| formula | space group | system | method | remark | result |
|---|---|---|---|---|---|
| Ge–La pair (neutral atoms, isolated) | - | zero of energy at infinitely separated atoms, lowest electronic state obtained | scalar-relativistic LDA | not checked against measurements | E_int at R = 0.7 Å 835.1 eV; E_int at R = 0.8 Å 500.2 eV; E_int at R = 0.9 Å 306.8 eV; E_int at R = 1 Å 196.4 eV; E_int at R = 1.1 Å 129.8 eV; E_int at R = 1.2 Å 86.64 eV |
| SiOCH, modeled as methylated amorphous SiO₂ with 2.8 Si-CH₃ and 1.4 OH per nm² | - | reaction C3H9Si* + H2 → C3H10Si + H* at a full inhibitor layer of (diethylamino)trimethylsilane (bound by SiMe3(NEt2) + H* → SiC3H9* + C4H11N; 0.7 per nm²), 1.45 nm² periodic slab, gas held at 10 Pa | transition-state theory on ωB97M-V//r2SCAN+rVV10 | r2SCAN+rVV10 missed its lab check on layers' densities and losses; one patch of a glass that a learned potential made; the slab may have a lower form | Arrhenius Ea of the reaction from the adsorbed state at 250 °C 2.73 eV; log10 of the rate constant from the adsorbed state in s⁻¹ at 250 °C -15.8; log10(k_rev/s⁻¹) at 250 °C -4.3; Ea for desorption of the gaseous product (Arrhenius, 250 °C) 0.39 eV; log10 k_des (k_des in s⁻¹) for the gaseous product at 250 °C 12.0; log10 of the probability of reaction per gas-surface collision at 250 °C -28.6 |
| theta-CuAl2 | I4/mcm | In on Al's site | RPBE | not checked against measurements | Ω_rel 8.8 Å^3; strain derivative of the formation energy under tensile biaxial strain in the (001) plane -71 meV/%; strain derivative of the defect formation energy under uniaxial tension along [100] -23 meV/% |
| Zn-Ti co-doped wurtzite GaN with 25% Zn and 25% Ti on the cation sites | - | fully relaxed, single Ga₂₄Zn₁₂Ti₁₂N₄₈ SQS, single domain | PBEsol | not checked against measurements | piezoelectric coefficient e33 1.04 C/m2; piezoelectric coefficient e31 -0.40 C/m2; piezoelectric coefficient e15 -0.20 C/m2; effective thin-film piezoelectric coefficient e31,f -0.84 C/m2 |
| gas-phase dissociative electron attachment e⁻ + HfMe(NMe2)2 → Hf(NMe2)2⁻ + CH3 | - | - | B2GP-PLYP-D3(BJ)//ωB97X-D3(BJ) | not checked against measurements | thermodynamic threshold energy at 0 K 2.97 eV |
| amorphous 2:1:2 indium-gallium-zinc oxide | - | H atom (neighbours Zn at 1.63 Å (which has 3 O), Zn at 1.72 Å (3 O); nearest O at 2.85 and 2.87 Å) at an O vacancy holding two H (charge 0; as two H on metals; the missing O was bonded to 1 In, 1 Ga and 2 Zn; nearest metals Zn at 2.0 Å, Zn at 2.0 Å, Ga at 2.5 Å, In at 2.8 Å and Zn at 3.1 Å) | HSE06 on r2SCAN geometries | such values missed their lab check, which had only other elements; a learned potential made the glass; includes a lasting rearrangement of the glass | ²H quadrupole coupling constant C_Q 0.059 MHz; EFG tensor asymmetry 0.59 |
| gaseous ZrCl3I | - | - | ωB97X-D3(BJ) | - | μ_tot 0.45 D |
| Rh/Rh(111), single adatom at an A-type step with alternating Rh and W edge atoms | - | - | PBEsol | the added element's arrangement is assumed | d(W)_min at the bottom of the step 2.45 Å; QTAIM charge at the foot of the step -0.18 e; Hirshfeld spin moment, absolute value, at the step's foot 0.00 Bohr magnetons |